DFT results

With r2SCAN+rVV10, we obtain for single Ir atom on free-standing ML 1H-MoS2 with a pair of nearest-neighbour vacant S columns (remark: this method missed its lab check) a binding strength at the deepest site, measured from the isolated atom (positive if bound) of 5.92 eV, a saddle-point energy for permeation relative to the free atom of -5.09 eV, an E_f at the lowest-energy site (μ_Ir = bulk Ir) of 1.67 eV, an E_f of the penetration transition state (μ_Ir = bulk Ir) of 2.49 eV, a lowest-energy-site energy with respect to an adatom on the pristine monolayer of -2.72 eV and a ΔETS for passing through the sheet (ref. adatom on pristine sheet) of -1.89 eV.

Calculations on an inhibitor layer of butanoic acid (bound by nPrCOOH → C4H7O* + O* + ½ H2) on clean Mo(110) surface (1.54 nm² of surface per supercell) with optB88-vdW//r2SCAN+rVV10 (remark: r2SCAN+rVV10 missed its lab check on layers' densities and losses; the first product reacted further) yield a number of molecules per unit area at saturation (until sites run out or further molecules gain over 1.9 eV less than the first) of 4.6 molecules per nm².

Calculations on the reaction [C2H3O2]H* + Ru(EtCp)2 → [C2H3O2]Ru(EtCp)* + EtCpH (Ru(EtCp)2 = bis(ethylcyclopentadienyl)ruthenium) at a full inhibitor layer of acetic acid (bound by AcOH + OH* → C2H3O2* + H2O; 3.9 per nm²), less one molecule per cell, on amorphous Ta2O5 with 4.7 OH/nm² (1.27 nm² of surface per supercell) with optB88-vdW//r2SCAN+rVV10 (remark: not checked against measurements; one patch of a glass that a learned potential made; the slab has a lower form) yield a ΔEr for forming the adsorbed products from the non-interacting reactants of -0.56 eV and an energy of the separated products relative to the separated reactants of 0.58 eV.

Calculations on an N atom (in C8H25MoN4; bonded to H, 2 C and Mo; donating an H bond to O) of reacted Mo(NMe2)4 (turned into C8H25MoN4 (with H from the slab, on O)) on amorphous Al2O3 with 7.2 OH groups/nm² (θ = 0.90 nm⁻²) with PBEsol ΔSCF on r2SCAN+rVV10 geometries (remark: not checked against measurements; one small patch, and a learned potential made the glass; the surface is metastable, as it has a lower form; other products may be lower) yield a core-level N 1s binding-energy shift (relative to N bonded to 2 C and Mo in gaseous Mo(NMe2)4) of 1.67 eV.

Calculations on a C atom (in C8H19N2OW; bonded to N and 3 C; one of 2 alike) of the adsorbed product of the step O-W(NtBu)2(NMe2)* + H2O → O-W(NtBu)2(OH)* + HNMe2 (earlier: W(NtBu)2(NMe2)2 binds at O-H and loses NMe2 as HNMe2) on SiO2(101) (α-cristobalite, single SiOH: 4.9 nm⁻²) (θ = 0.61 nm⁻²) with HSE06 ΔSCF on r2SCAN+rVV10 geometries (remark: its lab check passed, but had no case like this; the product may have lower forms) yield an EB(C 1s) (adsorbate-free surface E_vac = 0, calibrated to one experimental line) of 291.25 eV.

Calculations on the gas-phase reaction PMe2(NHtBu) → PMe2 + NHtBu with a collision-limit estimate on r2SCAN-D4//PBE0-D3(BJ) (remark: not checked against measurements) yield a log10 of an upper bound on the high-pressure rate constant in s⁻¹ at 200 °C of -11.7, a log10 of an upper bound on the high-pressure rate constant in s⁻¹ at 300 °C of -6.2 and a log10 of an upper bound on the high-pressure rate constant in s⁻¹ at 400 °C of -2.3.

Calculations on formation of cyclo[CH2CH2CH2CHCH]* and H* from cyclo[CH2CH2CH2CH2CH]* on the W(110) facet with RPBE//rev-vdW-DF2 yield a forward activation barrier from the adsorbed reactant of 0.26 eV.

With DFT-r2SCAN, we obtain for Pca2₁ HfO2 with 3.12% Ce on the cation sites (cell and ions relaxed to zero stress, single Hf31CeO64 SQS cell, single-domain state, 1 along the long axis, 3 along P measured from the fluorite phase) (remark: not checked against measurements) an elastic stiffness C11 of 381 GPa, an elastic stiffness C22 of 413 GPa, an elastic stiffness C33 of 404 GPa, an elastic stiffness C23 of 134 GPa, an elastic stiffness C13 of 112 GPa and an elastic stiffness C12 of 147 GPa.

Calculations on the etch reaction MgCl2(s) + 2 NH3(g) → MgCl2(NH3)2(g) of bulk crystalline MgCl2 (R-3m) with HSE06-D3(BJ)//r2SCAN+rVV10 (remark: only r2SCAN+rVV10 has a lab check's verdict) yield a net reaction energy per atom removed of 0.40 eV.

With rev-vdW-DF2, we obtain for AlH(CH3)F adsorbed on Al-terminated γ-TiAl(110) (remark: this method missed its lab check) a surface binding energy of the adsorbate, Eb (negative if bound) of -1.86 eV and an energy of formation from Al(s), CH4(g), HF(g) and H2(g) of -2.14 eV.

Calculations on bulk non-polar orthorhombic (Pbcn) Hf0.5Zr0.5O2 with LDA on r2SCAN+rVV10 geometries (remark: not checked against measurements) yield an energy with respect to the bulk monoclinic (P21/c) phase of 194.3 meV per cation.

With transition-state theory on ωB97M-V//r2SCAN+rVV10, we obtain for the reaction O-H* + Hf(NEtMe)4 → O-Hf(NEtMe)3* + HNEtMe (Hf(NEtMe)4 = tetrakis(ethylmethylamido)hafnium) at a full inhibitor layer of acetylacetone (enol) (bound by Hacac + OH* → C5H7O2* + H2O; 3.3 per nm²) on amorphous HfO2 with 6.7 OH per nm² (1.19 nm² cell, gas at 10 Pa) (remark: not checked against measurements; a surface atom is drawn up, over an unknown barrier; one patch of a glass that a learned potential made; with estimated vibrations) a log10[k_des(product) (s⁻¹)] at 250 °C of 12.7.

Calculations on an added Ru atom in a-TiSi (largest-void insertion with ionic relaxation, mean of the per-site values) with PBEsol on r2SCAN geometries (remark: not checked against measurements; a learned potential made the glass) yield a formation energy in the Ru-rich limit (bulk Ru reference) of -0.97 eV.

Calculations on the removal of one surface atom as NH3(g) on β-Si3N4(0001) with 6.0 F and 6.0 NH per nm², after adsorbing 2.7 HF per nm² (1.50 nm² cell) with r2SCAN+rVV10 (remark: not checked against measurements; a rebuilt layer, which a real surface needn't reach; an upper bound) yield a ΔE_rem (minimum over sites found, any ligands supplied by the surface) of 7.26 eV.

With HSE06 ΔSCF, we obtain for an O atom (bonded to 1 H at 0.98 Å and 2 Al at 1.78 to 1.87 Å; bonded to the added H; 2.4 Å into the amorphous Al2O3 from the interface) at an O vacancy with added 2 H (charge +4; 1.1 Å into the amorphous Al2O3 from the interface) in a stack of amorphous Al2O3 on an amorphous InGa3Zn2O8 substrate (remark: atoms' shifts narrowly missed their lab check; one small model of the interface; includes a wider rearrangement of the stack; atoms move off their sites; the passivant doesn't stay bonded at the defect) an O 1s core-level shift (CLS) referenced to the same atom in the defect-free cell of 2.97 eV.

Calculations on the reaction RuCpEt(CO)2 → Ru(C5H5)Et(CO)* + CO* (RuCpEt(CO)2 = dicarbonyl(cyclopentadienyl)(ethyl)ruthenium) on clean Cu(111) surface (0.88 nm² supercell, gas pressure 10 Pa) with transition-state theory on r2SCAN+rVV10 (remark: this method missed its lab check on sticking probabilities; the product can fall back, so it assumes a further step that takes 1 s) yield a log10 of net reaction events per site per second at 150 °C, disregarding competing reactions of -0.5, a log10 of net reaction events per site per second at 250 °C, disregarding competing reactions of -3.1, a log10 of net reaction events per site per second at 350 °C, disregarding competing reactions of -4.8 and a log10 of net reaction events per site per second at 450 °C, disregarding competing reactions of -6.0.

Calculations on bilayer α-In2Se3 with oppositely polarized layers (tetrahedral sides outward) sliding from AbBcA BaCcB into AbBcA CbAaC registry (out-of-plane pressure of 8 GPa, stacking labeled bottom to top, anions in uppercase) with rev-vdW-DF2 (remark: not checked against measurements; a layer's own planes slip at some shifts, so it may keep its form only by symmetry; the stacking is a saddle in r2SCAN+rVV10 once the layers' own planes may shear) yield an in-plane lattice parameter a constrained to the monolayer value of 4.057 Å.

Calculations on an O atom (bonded to 1 In and 3 Zn at 1.99 to 2.11 Å) in amorphous InZnO_x (In/Zn = 1/3) (defect-free, melt-quenched sample 2) with HSE06 on r2SCAN geometries (remark: such values missed their lab check; a learned potential made the glass) yield a ¹⁷O QCC (C_Q) of 1.63 MHz.

Calculations on the gas-phase ion-pair formation e⁻ + WOCl4(NCMe) → WCl4(NCMe)⁺ + O⁻ + e⁻ (NCMe: acetonitrile) with r2SCAN-D4//ωB97X-D3(BJ) (remark: not checked against measurements) yield a minimum energy thermochemically required for the reaction at 0 K of 11.72 eV.

With r2SCAN-D4/SMD//B3LYP-D4 with 12 explicit outer waters, we obtain for the reaction [Ti(OH)4(H2O)2] + H2NSO3⁻ + H⁺ ⇌ [Ti(H2NSO3)(OH)3(H2O)2] + H2O in aqueous solution (ligand, in any protonation state: sulfamate) (remark: not checked against measurements, and ωB97M-V/SMD's mean absolute error on binding constants is 1.8 log units) a log_10 K (25 °C) of 5.3.

With DFT (LDA), we obtain for orthorhombic Pca2_1 HfO2 with La and Al on 3.12% and 3.12% of the cation sites and compensating V_O on 1.56% of the O sites (cell and ions relaxed to zero stress, single Hf30LaAlO63 SQS cell, single-domain state, 1 along the long axis, 3 along P measured from the fluorite phase) (remark: not checked against measurements) an elastic stiffness C44 of 92 GPa, an elastic stiffness C55 of 92 GPa and an elastic stiffness C66 of 129 GPa.

With rev-vdW-DF2, we obtain for the reaction Ru(Me-amd)2* → Ru(CH3NC(CH3)NCH2)(Me-amd)* + H* on Al-terminated RuAl(100) (Me-amd: N,N'-dimethylacetamidinate) (remark: this method missed its lab check; the barrier may be too low, as DFT didn't follow the whole path) a forward activation barrier from the adsorbed reactant of 1.47 eV.

With r2SCAN-D4//PBE0-D3(BJ), we obtain for the gas-phase reaction Ga(NEt2) → Ga(NHEt) + C2H4 (remark: not checked against measurements) a ΔH_rxn at 298 K of 86.4 kJ mol⁻¹.

With r2SCAN with semicore states, we obtain for an In atom (bonded to 6 O at 2.11 to 2.32 Å) (the higher in coupling of 2 such) in low-density non-crystalline InGaZnO4 (mass density 5.53 g/cm³) (defect-free, melt-quenched sample 5) (remark: such values missed their lab check, which had only other elements; a learned potential made the glass; the sign means little, as η is near 1) a ¹¹⁵In NQCC (C_Q) of -153 MHz.